Computed values

Formula & Symmetry & Method & Result & experiment \\
\hline
Hf2Ni2Bi3 & R3m & DFT-LDA & volume 22.4 A^3/atom & - \\
KSbSe2 & C2/c & r2SCAN+rVV10 & hole density-of-states effective mass 1.026 m0; VB1–VB2 splitting at the VBM 0.44 eV; heavier-carrier mean m* 0.99 m0 & - \\
hexagonal LaRh3Ga2 & P6/mmm & r²SCAN & formation energy from the elements -0.87 eV atom⁻¹ & - \\
Janus SnSeS & P3m1 & the Wannier-Mott model (on r2SCAN's masses and permittivity) & Wannier exciton Bohr radius a_X 10.8 Å; Wannier-Mott exciton binding energy 0.085 eV & - \\
hexagonal SnNbSe2 & P63/mmc & r²SCAN & total magnetic moment per atom 0.00 Bohr magnetons per atom & - \\
rhombohedral Tl4CuSe3 & R3m & GGA-PBEsol & crystallographic density D_x 8.56 g/cc; DOS(E_F) 0.32 per eV per atom & - \\
Ti6MoGe & R-3m & r²SCAN & total magnetic moment per atom 0.64 Bohr magnetons per atom & - \\
cubic CuBC4N4 & P-43m & r²SCAN & calculated bandgap energy 3.46 eV & - \\
GaPO4 & C2221 & r2SCAN+D4 & total magnetic moment per atom 0.00 Bohr magnetons per atom & - \\
monoclinic PdNbSbO5 & Pm & perturbation theory for the dielectric response (r2SCAN) & clamped-ion dielectric constant ε_∞ for polaron modeling 6.78 & - \\
cubic ZrSi & Fm-3m & r2SCAN+rVV10 & crystallographic density D_x 5.05 g/cc; formation energy with respect to competing phases 243 meV atom⁻¹; E_coh 6.15 eV atom⁻¹; DOS(E_F) 0.20 per eV per atom & ZrSi (phase not stated): density 5.56 g/cm³ (X-ray) \\
orthorhombic HClO & Cmc21 & r2SCAN+rVV10 & calculated minimum direct band gap 2.49 eV & - \\